Simulation summary

formula; space group; system; method; remark; result
LaSc2NO2; P-3m1; -; r2SCAN+SOC; -; electronic DOS in a window of about ±0.4 eV centered on the Fermi energy 0.237 states/eV per atom
InGaS2; I4/mcm; -; HISS; doubtful: the average over energy may be far from the value at the Fermi level itself, and can even change the other way; electronic DOS in a window of about ±0.4 eV centered on the Fermi energy 0.035 states/eV per atom
MoAs (molybdenum monoarsenide); P3m1; Bi on the As site, substitution level 1/18; HSE06; -; electronic DOS in a window of about ±0.4 eV centered on the Fermi energy 0.366 states/eV per atom
CrB4 (chromium tetraboride); Immm; -; HSE06; -; electronic DOS in a window of about ±0.4 eV centered on the Fermi energy 0.087 states/eV per atom
cubic perovskite strontium ferrate(IV); -; Zr on the Sr site, substitution level 1/7; PBEsol; -; "electronic DOS in a window of about ±0.4 eV centered on the Fermi energy 0.338 states/eV per atom; DOS spin polarization near EF -46.69 %; net spin magnetic moment per cell 22.25 μB; highest spin moment of any atom 2.641 μB"
PdSnU; P63/mmc; neutral Sn monovacancy, 36 atoms per supercell; PBEsol; -; "electronic DOS in a window of about ±0.4 eV centered on the Fermi energy 1.564 states/eV per atom; DOS spin polarization near EF 53.16 %; net spin magnetic moment per cell 31.57 μB; highest spin moment of any atom 2.063 μB"
Ta2Fe3Ga; P63/mmc; -; HSE06; -; "electronic DOS in a window of about ±0.4 eV centered on the Fermi energy 0.617 states/eV per atom; DOS spin polarization near EF 33.53 %; highest spin moment of any atom 2.720 μB"
Ti3CN2; Cmcm; -; rVV10; -; electronic DOS in a window of about ±0.4 eV centered on the Fermi energy 0.365 states/eV per atom
AlLa3O; Pm-3m; neutral Al monovacancy, 40 atoms per supercell; BEEF-vdW; -; electronic DOS in a window of about ±0.4 eV centered on the Fermi energy 0.870 states/eV per atom
MgPtPdGe; F-43m; -; LAK; -; electronic DOS in a window of about ±0.4 eV centered on the Fermi energy 0.422 states/eV per atom
BiCu7O12; Im-3; -; MS-B86bl; -; electronic DOS in a window of about ±0.4 eV centered on the Fermi energy 0.367 states/eV per atom
RuTi3; P4/mmm; Ta on the Ti site (14-fold site), substitution level 1/24; r2SCAN+SOC; -; electronic DOS in a window of about ±0.4 eV centered on the Fermi energy 1.078 states/eV per atom
Cu2Ti; Fd-3m; Ta on the Ti site, substitution level 1/8; LDA; -; "electronic DOS in a window of about ±0.4 eV centered on the Fermi energy 1.228 states/eV per atom; DOS spin polarization near EF 25.41 %; highest spin moment of any atom 1.050 μB"
BaLaSi2Zn2; P-3m1; Rb on the Ba site, dopant: Rb, 25%; r2SCAN; -; electronic DOS in a window of about ±0.4 eV centered on the Fermi energy 0.398 states/eV per atom
Y6As3TeS2; C2/m; -; r2SCAN+SOC; -; electronic DOS in a window of about ±0.4 eV centered on the Fermi energy 0.325 states/eV per atom
HfNi6Sn; P4/mmm; Bi on the Sn site, substitution level 1/4; AM05; doubtful: the average over energy may be far from the value at the Fermi level itself, and can even change the other way; electronic DOS in a window of about ±0.4 eV centered on the Fermi energy 0.468 states/eV per atom
AuIn2Ni2; P3m1; Cu on the Ni site (next to 6 Au, 2 In and 3 Ni), substitution level 1/12; HSE06; -; electronic DOS in a window of about ±0.4 eV centered on the Fermi energy 0.373 states/eV per atom
Ir (iridium); -; substitutional Ge atom, substitution level 1/27; MS1; -; electronic DOS in a window of about ±0.4 eV centered on the Fermi energy 0.890 states/eV per atom
CoMnNi2; P4/mmm; -; PBEsol; -; "electronic DOS in a window of about ±0.4 eV centered on the Fermi energy 1.359 states/eV per atom; polycrystalline shear modulus in the Voigt-Reuss-Hill approximation 117.5 GPa; E_VRH 296.2 GPa; elastic stiffness constant C11 282.4 GPa; elastic stiffness constant C12 171.9 GPa; elastic stiffness constant C13 151.1 GPa"
BiGd2O2; I4/mmm; -; HSE06; -; "electronic DOS in a window of about ±0.4 eV centered on the Fermi energy 0.111 states/eV per atom; DOS spin polarization near EF -1.16 %; highest spin moment of any atom 6.862 μB"
BaLaAu2Zn2; P-3m1; In substituting for Zn, 1 in 8; optPBE-vdW; -; electronic DOS in a window of about ±0.4 eV centered on the Fermi energy 0.756 states/eV per atom
AgSc2Zr2; I4/mmm; neutral Sc-on-Zr antisite, 25 atoms per supercell; HSE12s; -; electronic DOS in a window of about ±0.4 eV centered on the Fermi energy 1.053 states/eV per atom
Fe3Ni5; Cmmm; -; LDA; -; "electronic DOS in a window of about ±0.4 eV centered on the Fermi energy 0.929 states/eV per atom; DOS spin polarization near EF -51.64 %; highest spin moment of any atom 2.732 μB"
AsCo2PSr; I4mm; Zn on the Co site, substitution level 1/10; r2SCAN; -; "electronic DOS in a window of about ±0.4 eV centered on the Fermi energy 0.540 states/eV per atom; DOS spin polarization near EF 5.54 %; net spin magnetic moment per cell 7.353 μB; highest spin moment of any atom 1.090 μB"